Calculated properties

According to r2SCAN+rVV10//rev-vdW-DF2, dissociation of adsorbed Zr(CH3C(CH2)CH3)Cl3 into adsorbed ZrCl3 and adsorbed CH3C(CH2)CH3 on Al-terminated D023-ZrAl3(110) (remark: the same calculation in rev-vdW-DF2 missed its lab check) has a reaction barrier measured from the adsorbed reactant of 1.34 eV. According to PBEsol (partly with r2SCAN force constants) + T-matrix and Boltzmann transport, a vacancy on the Sb sublattice of gallium antimonide (1×10²⁰ cm⁻³ of defects in the +1 charge state, neglecting phonon-carrier scattering) (remark: the same calculation in r2SCAN missed its lab check on dopants that give free carriers; the defect's scattering is probably a little low; from a small supercell, whose images affect the defect strongly; the host's gap nearly or wholly closes in this functional; a lower structure may have been missed; this charge state may not be the stable one) has a κ_L reduction at room temperature of 73 % and a defect contribution to the thermal resistivity at room temperature of 90 m K/kW. According to RPBE ΔSCF on r2SCAN+rVV10 geometries, a Cl atom (bonded to W, and to 2 Rh of the surface; Cl-W 2.89 Å, Cl-surface Rh 2.43 to 2.45 Å) of intact adsorbed WOCl4 on bare Rh(111) surface (θ = 1.01 nm⁻²) (remark: not checked against measurements; partly dissociated, with a bond stretched by over 18%; at best metastable, as a reacted form is lower) has a Cl 2p3/2 binding energy shift relative to Cl bonded to W in gas-phase WOCl4 (work function of the adsorbate-free surface added) of -2.50 eV. According to RPBE//rev-vdW-DF2, CH3CH2OH(ads) → CH3CH2O(ads) + H(ads) on Ir(111) at a PF3 precoverage of 2.9 nm⁻² (supercell area of 1.03 nm²) (remark: any barrier to entering the layer is left out) has an E_TS − E(gas-phase reactant) of 0.87 eV. At the HSE06-D3//r2SCAN+rVV10 level, Si2H6(ads) on bare monoclinic-phase HfO2(001) (coverage 0.95 per nm², reacted: split into Si2H5 (on Hf and O) and H (on Hf), 1 Si-H bond opened) (remark: not checked against measurements; the surface is metastable, as it has a lower form; other products may be lower) shows a ΔE_ads, reactive, from the gas phase (exothermic < 0) of -2.36 eV. At the DFT-r2SCAN level, a Ga atom (bonded to 4 O at 1.84 to 1.90 Å) in amorphous indium gallium oxide with an atomic In:Ga ratio of 1:5 (defect-free quenched configuration #6) (remark: such values missed their lab check; a learned potential made the glass) shows a ⁷¹Ga QCC (C_Q) of 17.0 MHz and a η_Q of 0.86. According to r2SCAN+rVV10, one CO2 molecule in non-crystalline GeS2 (at one supercell's bottleneck, with a closest O–S contact of 2.82 Å and its centre 2.53 Å from the nearest atom of the empty host) (remark: a learned potential made the glass) has a jump length across the barrier of 5.7 Å, a maximum net displacement of a glass atom in the jump over the barrier of 1.0 Å, a single-hop migration barrier from the shallower site (coarser settings) of 0.09 eV and a saddle-point energy of that single hop relative to its lower-energy endpoint (lower-precision settings) of 0.67 eV. According to DFT-r2SCAN, Cd_Sn in rutile tin dioxide in P42/mnm (spin-polarized, total moment 2 μB at charge state 0 and 1 μB at charge state -1) (remark: this method missed its lab check) has a (0/−) CTL above the VBM of 0.39 eV and a (0/−) CTL below the CBM of 1.39 eV.